AlB2-type zirconium diboride, -3.6% biaxial strain in the (0001) plane by DFT (PBE) -> strain normal to the (0001) plane 2.114 %